DFT results

Si(111), with one Cl on each top Si atom, then modified (Cl replaced by F: 5.2 per nm²), recoil ejection of SiF from the surface, kick along the outward normal to the group SiF as a whole, which has 3 Si-Si bonds to the surface and whose Si lies 2.06 Å below the highest atom, 1.15 nm² cell at 0 K, one trajectory after a recoil of 7.684 eV
functional: r2SCAN molecular dynamics
kinetic energy of the SiF along the normal (at 9.41 fs): 6.77 eV
kinetic energy of the SiF along the normal (at 19.96 fs): 4.66 eV
kinetic energy of the SiF along the normal (at 33.5 fs): 2.64 eV
kinetic energy of the SiF along the normal (at 49.78 fs): 2.00 eV
kinetic energy of the SiF along the normal (at 67.86 fs): 1.59 eV
kinetic energy of the SiF along the normal (at 90.69 fs): 1.22 eV

Si0.5Ge0.5(100)-(2×1), with one H on each dimer atom, then modified (H replaced by F: 0.8 per nm²), recoil ejection of SiF from the surface, kick along the outward normal to the group SiF as a whole, which has 2 Si-Si and 1 Si-Ge bonds to the surface and whose Si lies 1.57 Å below the highest atom, 1.22 nm² cell at 0 K, one trajectory after a recoil of 8.598 eV
functional: r2SCAN molecular dynamics
kinetic energy of the SiF along the normal (at 97.3 fs): 1.35 eV
kinetic energy of the SiF along the normal (at 119.8 fs): 1.10 eV
kinetic energy of the SiF along the normal (at 143.8 fs): 0.96 eV